When p-chloranil (C6Cl4O2) is calculated with r2SCAN+rVV10 (remark: doubtful), the hole effective mass (harmonic mean over directions) is 2.455 m_e.
We ran LDA on tetragonal ZnCd3S3Se (space group P4/mmm) and found that its enthalpy of formation is -0.6 eV per atom.
When orthorhombic Ni6CoFeB4 (space group Amm2) (under an applied pressure of 4 GPa) is calculated with r2SCAN, the volume is 9 Å3/atom.
We ran HSEsol on trigonal ZrSn2S4Te2 (space group P-3m1) (under an applied pressure of 4 GPa) and found that its average DOS within approximately ±0.2 eV of the Fermi level is 0.186 states/eV per atom.
We ran HSE06 on β-Y2Si2O7 (space group C2/m) and found that its calculated bandgap is 6.6 eV.
We ran PET-MAD-S 1.6 (machine-learned potential) on Sr4CdS5 (space group I4/m) and found that its volume is 26 Å3/atom.
When tetragonal IrHf (space group P4/mmm) is calculated with r2SCAN+SOC, the average DOS within approximately ±0.2 eV of the Fermi level is 0.688 states/eV per atom.
We ran evGW0@r2SCAN on monoclinic C2F6S (space group P21/m) and found that its calculated minimum direct band gap is 9.449 eV.